DFT results

In0.25Ga0.75N/Al0.125Ga0.875N heterostructure, (0001) orientation, at the in-plane lattice constant of Cd0.0625Zn0.9375O / HSE06 + spin-orbit coupling (remark: this method failed a lab check: barrier for holes) / valence band lineup (In0.25Ga0.75N measured from Al0.125Ga0.875N) 0.188 eV
NaTaO3/La0.5Y0.5Al0.75Sc0.25O3 heterostructure, (001) orientation, at the in-plane lattice constant of SrTiO3 / a dielectric-dependent hybrid + spin-orbit coupling / valence band lineup (NaTaO3 measured from La0.5Y0.5Al0.75Sc0.25O3) -0.137 eV / calculated bandgap of NaTaO3 4.45 eV / calculated bandgap of La0.5Y0.5Al0.75Sc0.25O3 6.89 eV
Al0.5625Ga0.4375N/GaN on Al0.25Ga0.75N(10−10) / HSE06 + spin-orbit coupling (remark: this method failed a lab check: barrier for holes) / valence band lineup (Al0.5625Ga0.4375N measured from GaN) -0.418 eV
β-Al0.25In0.25Ga1.5O3/β-Al1.5In0.5O3 heterostructure, (010) orientation, at the in-plane lattice constant of β-Ga2O3 / a dielectric-dependent hybrid + spin-orbit coupling (remark: this method failed a lab check: barrier for holes) / valence band lineup (β-Al0.25In0.25Ga1.5O3 measured from β-Al1.5In0.5O3) 0.256 eV
LaScO3/Ba0.5Pb0.5SnO3 heterostructure, (001) orientation, at the in-plane lattice constant of Ba0.5Pb0.5SnO3 / a dielectric-dependent hybrid + spin-orbit coupling / valence band lineup (LaScO3 measured from Ba0.5Pb0.5SnO3) -0.00970 eV / calculated bandgap of LaScO3 6.10 eV / calculated bandgap of Ba0.5Pb0.5SnO3 3.03 eV
SrTiO3/K0.5Ag0.5NbO3 on NdGaO3(001) / a dielectric-dependent hybrid + spin-orbit coupling / valence band lineup (SrTiO3 measured from K0.5Ag0.5NbO3) -0.437 eV / calculated bandgap of SrTiO3 3.52 eV / calculated bandgap of K0.5Ag0.5NbO3 2.43 eV
β-Al1.25Ga0.75O3/β-Al0.5In0.5GaO3 heterostructure, (010) orientation, at the in-plane lattice constant of β-Ga2O3 / a dielectric-dependent hybrid + spin-orbit coupling (remark: this method failed a lab check: barrier for holes) / valence band lineup (β-Al1.25Ga0.75O3 measured from β-Al0.5In0.5GaO3) -0.293 eV
MgS/InP heterostructure, (110) orientation, at the in-plane lattice constant of In0.75Ga0.25P / HSE06 + spin-orbit coupling / valence band lineup (MgS measured from InP) -2.08 eV / calculated bandgap of MgS 4.26 eV / calculated bandgap of InP 1.43 eV
GaN/In0.25Al0.75N heterostructure, (10−10) orientation, at the in-plane lattice constant of GaN / HSE06 + spin-orbit coupling (remark: this method failed a lab check: barrier for holes) / valence band lineup (GaN measured from In0.25Al0.75N) 0.287 eV
Ge/Zn0.125Mg0.875S heterostructure, (110) orientation, at the in-plane lattice constant of Ge / HSE06 + spin-orbit coupling / valence band lineup (Ge measured from Zn0.125Mg0.875S) 3.08 eV / calculated bandgap of Ge 0.716 eV / calculated bandgap of Zn0.125Mg0.875S 4.23 eV
SrSn0.75Ti0.25O3/SrZr0.25Ti0.75O3 heterostructure, (001) orientation, at the in-plane lattice constant of KNbO3 / a dielectric-dependent hybrid + spin-orbit coupling / valence band lineup (SrSn0.75Ti0.25O3 measured from SrZr0.25Ti0.75O3) -0.554 eV / calculated bandgap of SrSn0.75Ti0.25O3 5.22 eV / calculated bandgap of SrZr0.25Ti0.75O3 3.67 eV
Al0.125Ga0.875N/Al0.5625Ga0.4375N heterostructure, (0001) orientation, at the in-plane lattice constant of AlN / HSE06 + spin-orbit coupling (remark: this method failed a lab check: barrier for holes) / valence band lineup (Al0.125Ga0.875N measured from Al0.5625Ga0.4375N) 0.408 eV
In0.25Ga0.75N/In0.3125Al0.375Ga0.3125N heterostructure, (0001) orientation, at the in-plane lattice constant of Mg0.3125Zn0.6875O / HSE06 + spin-orbit coupling (remark: this method failed a lab check: barrier for holes) / valence band lineup (In0.25Ga0.75N measured from In0.3125Al0.375Ga0.3125N) 0.113 eV
GaN/In0.25Ga0.75N heterostructure, (10−10) orientation, at the in-plane lattice constant of In0.25Ga0.75N / HSE06 + spin-orbit coupling (remark: this method failed a lab check: barrier for holes) / valence band lineup (GaN measured from In0.25Ga0.75N) -0.0239 eV
AlN/Al0.5625Ga0.4375N heterostructure, (0001) orientation, at the in-plane lattice constant of GaN / HSE06 + spin-orbit coupling (remark: this method failed a lab check: barrier for holes) / valence band lineup (AlN measured from Al0.5625Ga0.4375N) -0.143 eV
GaAs0.9375Sb0.0625/Ge heterostructure, (110) orientation, at the in-plane lattice constant of MgS0.9375Te0.0625 / HSE06 + spin-orbit coupling / valence band lineup (GaAs0.9375Sb0.0625 measured from Ge) -0.500 eV / calculated bandgap of GaAs0.9375Sb0.0625 1.06 eV / calculated bandgap of Ge 0.573 eV